DFT results

We ran AM05 on indium substituting for tin (In_Sn) in SrSnS₃ (strontium tin sulfide) (Pnma) (dopant: In, 25%) (remark: doubtful) and found that its M_tot per cell is 0.465 μB and its maximum site-projected spin moment is 0.170 μB.

When hafnium substituting for scandium (Hf_Sc) (site 1 of 2) in ordered ScTa₀.₅Nb₀.₅O₄ (P2) (1 out of 4) is calculated with MS2, the M_tot per cell is 1 μB and the maximum site-projected spin moment is 0.344 μB.

We ran GGA-PBE on GeSiN2O (P21) and found that its a-axis length is 5.411 Å, its unit-cell edge length b is 5.029 Å, its length of lattice vector c is 5.428 Å, its mass density is 3.641 g/cm3, its avg. NN distance r_NN is 1.707 Å and its β angle of the conventional unit cell is 116.7 °.

We ran rSCAN on the (010) GaAl₂AsSb₂ surface (Imm2) (film 12.7 angstroms in thickness) (remark: doubtful: it includes the strain energy of another functional's geometry) and found that its γ_surf is 0.66 J/m^2.